Computed values

Task: estimate the HSE12 result for YNiGa2 (R-3m) (on the lattice of YNiSi2).
Answer: DOS near EF (about ±0.2 eV) 0.317 states/eV per atom and average electron speed at the Fermi level 6.949 10⁵ m/s

Q: What does DFT (PBEsol) give for orthorhombic TaMoAsP (Imm2) (remark: without LO-TO splitting)?
A: The ω_max(Γ) is 403 cm⁻¹.

Q: What does r2SCAN meta-GGA give for hexagonal HfAgGa (P-6m2) (on the lattice of HfAgSi)?
A: The DOS near EF (about ±0.2 eV) is 0.427 states/eV per atom, the average electron speed at the Fermi level is 5.722 10⁵ m/s, the direction-averaged Drude plasma frequency is 4.787 eV, the unscreened plasma energy in the basal plane is 4.295 eV, the free-carrier plasma energy in the c direction is 5.644 eV and the orientation-averaged ρλ product is 13.09 10⁻¹⁶ Ω m².

Task: estimate the r2SCAN meta-GGA result for trigonal CaZn5Te6 (P3m1).
Answer: theoretical density 5.104 g/cm³, mean NN distance 2.675 Å, a 4.381 Å, lattice parameter c 22.17 Å and average distance from the Ca site to its 4 nearest neighbors 2.987 Å

Task: estimate the vdW-DF-C09 result for tetragonal TiNbAgAl5 (P4/mmm).
Answer: DOS near EF (about ±0.2 eV) 0.760 states/eV per atom

Task: estimate the r2SCAN meta-GGA result for PbMgSnHgTe4 (P2/m).
Answer: DOS near EF (about ±0.4 eV) 0.294 states/eV per atom and maximum zone-centre vibrational frequency of the computational cell 187.7 cm⁻¹

Q: What does HSE06 hybrid DFT give for hexagonal Ti3Ir2Ga3 (P-62m)?
A: The calculated bandgap is 0.0 eV.

Task: estimate the r2SCAN meta-GGA result for BeAg2GeSe4 (I-42m).
Answer: maximum zone-centre vibrational frequency of the computational cell 487.3 cm⁻¹